Simulation summary

compound & system & theory & remark & mean Ca polar displacement ⟨u_a⟩ [Å] & average polar displacement of Ca along b [Å] & average polar displacement of Ca along c [Å] & point-charge polarization with formal ionic charges [μC/cm2] \\
\hline
Be-doped rock-salt CaO (4 Be replacing Ca in 16 formula units) & SQS, no configurational averaging, zero stress, space group: P1, pseudocubic axes: a ≤ b ≤ c & r2SCAN+rVV10 & not checked against measurements; includes local shifts around the defects & 0.015 & 0.058 & 0.037 & 15.4 \\
Be-doped rock-salt CaO (8 Be replacing Ca in 16 formula units) & SQS, no configurational averaging, zero stress, space group: P1, pseudocubic axes: a ≤ b ≤ c & r2SCAN+rVV10 & not checked against measurements; the rock-salt cell is probably only metastable; the rock-salt cell is partly reconstructed; includes local shifts around the defects & 0.150 & 0.082 & 0.189 & 46.2 \\
rock-salt CaO with 4 Ba for Ca in 16 formula units & one quasi-random cell, stress-free, space group P1, pseudocubic axes a ≤ b ≤ c & GGA-PBEsol & not checked against measurements; includes local shifts around the defects & 0.006 & 0.048 & 0.085 & 11.4 \\